Computed values

1. Sc2NbSi2(100) slab (P4/mbm, no. 127), 13.7-Å-thick slab: SevenNet-l3i5 (machine-learned potential) surface energy per unit area 1.96 J m-2
2. ScAlGe(100) slab (C2/m, no. 12), 4.1-Å-thick slab: LDA (remark: doubtful: it includes the strain energy of another functional's geometry) surface energy per unit area 1.30 J m-2
3. CaPtGa2(010) slab (Cmcm, no. 63), 15.1-Å-thick slab: SevenNet-0 (machine-learned potential) surface energy per unit area 0.49 J m-2
4. ordered InP0.75As0.25(11-20) slab (P3m1, no. 156), 10.5-Å-thick slab: HSE06 surface energy per unit area 0.56 J m-2
5. Rh2Si(001) slab (Pnma, no. 62), 11.1-Å-thick slab: PBEsol surface energy per unit area 2.47 J m-2
6. TaPt2Si3 (Pmc21), (110) surface, 10.0 Å film: PBEsol surface energy per unit area 2.08 J m-2
7. ScRhAs(001) slab (Pnma, no. 62), 15.0-Å-thick slab: PBEsol surface energy per unit area 1.86 J m-2
8. Nb2WMo4(100) slab (Fmm2, no. 42), 4.7-Å-thick slab: PET-OMAD-S (machine-learned potential) surface energy per unit area 3.33 J m-2
9. K2AgVS4(010) slab (Fddd, no. 70), 9.6-Å-thick slab: HSE06 surface energy per unit area 0.24 J m-2
10. Pt5Sn(100) slab (C2/m, no. 12), 8.3-Å-thick slab: PBEsol surface energy per unit area 2.01 J m-2
11. Hf2Au8Zn(001) slab (Immm, no. 71), 12.7-Å-thick slab: N12 (remark: doubtful: it includes the strain energy of another functional's geometry) surface energy per unit area 1.51 J m-2
12. Ti2SnN(11-20) slab (R3m, no. 160), 6.1-Å-thick slab: HSE06 (remark: doubtful: it includes the strain energy of another functional's geometry) surface energy per unit area 1.56 J m-2